DFT results

1. N2 O1 Si1 Ti1 (No. 9): MACE-MPA-0+D3(BJ) (machine-learned potential) (remark: doubtful: it relaxed to a cell whose proportions differ from the given one's by over 8%) shear modulus (VRH average) 51.19 GPa, aggregate Young's modulus Y (VRH) 132.3 GPa, ω_max(Γ) of the simulation cell 929.2 cm^-1, Poisson's ratio (Voigt–Reuss–Hill average) 0.292, longitudinal wave velocity of the polycrystalline aggregate 7.651 km/s, transverse wave speed c_T in a polycrystalline solid 4.147 km/s
2. Al1 In1 O3(11-20) surface (No. 161), 10.3 Å thin film: PBEsol+D3 (remark: doubtful: it includes the strain energy of another functional's geometry) surface energy γ 1.80 J m-2
3. LiNbO3 (C2/c), (001) surface, 19.6 Å film: HSEsol theoretical E_g^dir 4.110 eV; vs observed: bulk LiNbO3 (R3c): smallest direct gap = 3.8 eV (single crystal, optical absorption)
4. Ge1 Mg4 Si1(11-20) surface (No. 166), 9.0 Å thin film: DFT-PBEsol (remark: doubtful: it includes the strain energy of another functional's geometry) surface energy γ 0.83 J m-2
5. Al3 B1 P4 (No. 215): vdW-DF-C09 V/N 18.4 Å³/atom
6. Ge3 N8 Si3 (No. 174), antimony substitutional on germanium, sublattice concentration 1/6: MACE-MPA-0 (machine-learned potential) substitutional energy 2.93 eV
7. LaPt2Si2 (P4/nmm), (110) surface, 8.5 Å film: DFT (r2SCAN) mean NN distance 2.563 Å, slab thickness d between the centres of the outermost atoms 6.599 Å, minimum interatomic distance 2.407 Å
8. V2O5 (vanadium(V) oxide), (010)-oriented film, ca. 12 Å thick, outermost oxygen exchanged for sulfur: r2SCAN+rVV10 ionisation energy 6.96 eV
9. CdHgS2, (11-20) film, about 8 Å thick, with Se for the outermost S: revPBE ionisation energy 5.61 eV
10. C1 N1 Ti2 (No. 166), zirconium substitutional on titanium, doped with 25% zirconium: DFT-PBE unit-cell parameter a 3.105 Å, c-axis lattice parameter 15.20 Å, average distance from the dopant site to its 6 nearest neighbors 2.270 Å, ΔV_atom/V_atom 7.099 %
11. RuCoGeSi (P21): DFT-PBEsol total magnetic moment per atom 0.22 μB/atom
12. As2 Cu2 Sr1 (No. 139): PET-MAD-S 1.6 (machine-learned potential) V/N 18.9 Å³/atom
13. GaAl2Sb3 (Imm2), (010) surface, 19.6 Å film: LAK (remark: doubtful: it includes the strain energy of another functional's geometry) surface energy γ 0.69 J m-2
14. CoCu (C2/m): PET-OMat-S (machine-learned potential) (remark: without LO-TO splitting) top zone-centre optical mode 276 cm^-1
15. Hf3 S6 Se2 Sn1, two-dimensional crystal: DFT (r2SCAN) alloy formation energy referenced to the corresponding Sn2S3Se and Hf2S3Se sheets 39.79 meV/atom
16. Ga6 Ta1 Y1 (No. 107): PET-MAD-S 1.6 (machine-learned potential) (remark: doubtful: it relaxed to a cell whose proportions differ from the given one's by over 8%) shear modulus (VRH average) 49.17 GPa, aggregate Young's modulus Y (VRH) 124.2 GPa, elastic modulus C11 166.7 GPa, elastic modulus C12 54.85 GPa, elastic modulus C13 66.52 GPa, elastic modulus C33 98.41 GPa